DFT results

| Formula | Space group | System | Method | Remark | Specific surface energy [J/m²] |
|---|---|---|---|---|---|
| MgPd5Al4 intermetallic | P4/mmm | (101) facet, 8.9 Å thick layer | MS-PBEl | doubtful: it includes the strain energy of another functional's geometry | 1.86 |
| (11-20)-oriented Cd2Mg2S3Te surface | P3m1 | 4.2 Å thick layer | DFT (PBEsol) | - | 0.34 |
| La2Ni3Si2 (lanthanum nickel silicide) | C2/m | (001) facet, 17.8 Å thick layer | r2SCAN+rVV10 | doubtful: it includes the strain energy of another functional's geometry | 1.64 |
| (010)-oriented Ti2N2S surface | Cmc21 | 8.9 Å thick layer | hybrid DFT (HSE06) | - | 1.18 |
| (100)-oriented CuBaBSe3 surface | C2/m | 5.1 Å thick layer | hybrid DFT (HSE06) | doubtful: it includes the strain energy of another functional's geometry | 0.27 |
| VPt8 intermetallic | I4/mmm | (110) facet, 17.6 Å thick layer | DFT (PBEsol) | - | 2.08 |
| Mg5Hf3 intermetallic | P4/mmm | (110) facet, 6.6 Å thick layer | MS0 | doubtful: it includes the strain energy of another functional's geometry | 1.22 |
| CaAg2GaS4 (calcium silver gallium sulfide) | I-42m | (100) facet, 13.6 Å thick layer | DFT (PBEsol) | - | 0.42 |
| LaCoC | P21/c | (001) surface, 11.1 Å film | HSE12s+SOC | doubtful: it includes the strain energy of another functional's geometry | 1.24 |
| (11-20)-oriented InBaTeO6 surface | P312 | 5.5 Å thick layer | DFT-LDA | doubtful: it includes the strain energy of another functional's geometry | 1.02 |
| YTiNbIr2 intermetallic | I-4m2 | (100) facet, 6.5 Å thick layer | MS-PBEl | doubtful: it includes the strain energy of another functional's geometry | 2.03 |
| MgYNi2Ga2 intermetallic | P-3m1 | (10-10) facet, 7.2 Å thick layer | vdW-DF2 | doubtful: it includes the strain energy of another functional's geometry | 1.05 |
| YIrPtSi2 (yttrium iridium platinum silicide) | P4/nmm | (100) facet, 4.1 Å thick layer | r2SCAN+D3(BJ)-ATM | doubtful: it includes the strain energy of another functional's geometry | 2.04 |
| Mn | Cmcm | (010) surface, 13.7 Å film | DFT (r2SCAN) | - | 3.44 |
| TiIrCoAl intermetallic | P4mm | (110) facet, 6.4 Å thick layer | HSE03 | doubtful: it includes the strain energy of another functional's geometry | 1.90 |
| YAu3Ga2 intermetallic | C2/m | (100) facet, 7.6 Å thick layer | MACE-MPA-0 (machine-learned potential) | - | 0.93 |
| Pd6Au5In | Immm | (001) surface, 18.7 Å film | DFT (r2SCAN) | - | 1.35 |
| Ag3Te (silver telluride) | P63/mmc | (11-20) facet, 9.2 Å thick layer | PET-MAD-S 1.6 (machine-learned potential) | - | 0.46 |
| Ti4Mo intermetallic | I4/m | (100) facet, 10.7 Å thick layer | DFT (r2SCAN) | - | 2.44 |
| MgCuS2 (magnesium copper sulfide) | P3m1 | (11-20) facet, 5.7 Å thick layer | DFT-LDA | doubtful: it includes the strain energy of another functional's geometry | 0.69 |
| HfNbInC | P-3m1 | (11-20) surface, 8.1 Å film | HSE12s | doubtful: it includes the strain energy of another functional's geometry | 2.39 |
| Na3Ca2TaO6 (sodium calcium tantalum oxide) | Fddd | (001) facet, 14.6 Å thick layer | PET-MAD-S 1.6 (machine-learned potential) | - | 1.13 |
| Ru3Co2Cu | Amm2 | (010) surface, 5.2 Å film | PET-OMat-S (machine-learned potential) | - | 2.54 |
| NiSe (nickel selenide) | P63/m | (0001) facet, 3.7 Å thick layer | GAM | doubtful: it includes the strain energy of another functional's geometry | 0.19 |
| (10-10)-oriented Zn3S2Te surface | P63mc | 6.8 Å thick layer | hybrid DFT (HSE06) | - | 0.54 |
| AuAlS2 (gold aluminum sulfide) | P42/m | (101) facet, 12.5 Å thick layer | DFT (PBEsol) | - | 0.39 |
| TaRh2Zn intermetallic | I4/mmm | (100) facet, 6.1 Å thick layer | DFT (r2SCAN) | - | 2.56 |
| TiTa2Ru4Al intermetallic | P4/mmm | (110) facet, 6.6 Å thick layer | DFT (PBEsol) | - | 2.63 |
| SrCaSb | I4/mmm | (100) surface, 12.1 Å film | r2SCAN+D3(BJ)+SOC | doubtful: it includes the strain energy of another functional's geometry | 0.85 |
| Sc5Pd4Zn intermetallic | P4/mmm | (110) facet, 6.9 Å thick layer | r2SCAN+rVV10 | doubtful: it includes the strain energy of another functional's geometry | 1.53 |
| SrPdNiGa5 intermetallic | Imm2 | (010) facet, 17.8 Å thick layer | HSE12s | doubtful: it includes the strain energy of another functional's geometry | 1.12 |
| Rb2NaAs (rubidium sodium arsenide) | P63/mmc | (11-20) facet, 10.8 Å thick layer | hybrid DFT (HSE06) | - | 0.27 |